Computed values

compound & space group & system & theory & remark & result \\
\hline
orthorhombic HfO2 & No. 29 & H-Ta pair (H_i–Ta_Hf), charge -3, spin 1/2, about C1 symmetry, nucleus: O with 3 Hf at 2.03 to 2.13 Å, 3.26 Å from the atom with the most spin & r2SCAN on HSE06 geometries & the electron may be partly the host's own & ¹⁷O nuclear quadrupole coupling e²Qq/h 1.85 MHz; spin-up minus spin-down electron count in the atom's Voronoi cell 0.021 electrons \\
monoclinic ZrO2 & P21/c & Ga on Zr's site next to interstitial F, charge -1, spin 1/2, about C1 symmetry, nucleus: O with 3 Zr at 2.06 to 2.14 Å, 2.49 Å from the atom with the most spin & r2SCAN on HSE06 geometries & this charge is never the stable one & ¹⁷O nuclear quadrupole coupling e²Qq/h -0.86 MHz; spin-up minus spin-down electron count in the atom's Voronoi cell 0.042 electrons \\
rutile SnO2 & - & Ir substituting for Sn, charge +2, spin 1/2, about D2h symmetry, nucleus: O with 1 Ir at 1.87 Å and 2 Sn at 2.24 Å, 1.87 Å from the atom with the most spin, mean of 2 alike & r2SCAN on HSE06 geometries & - & ¹⁷O nuclear quadrupole coupling e²Qq/h -3.24 MHz; spin-up minus spin-down electron count in the atom's Voronoi cell 0.011 electrons \\
monoclinic Ga2O3 & - & As substituting for Ga, charge +1, spin 1/2, on the Ga site with 4 O at a mean 1.84 Å, about Cs symmetry, nucleus: O with 1 As at 1.80 Å and 2 Ga at 1.96 Å, 1.8 Å from the atom with the most spin & r2SCAN on HSE06 geometries & this charge is never the stable one; the sign means little, as η is near 1 & ¹⁷O nuclear quadrupole coupling e²Qq/h 5.97 MHz \\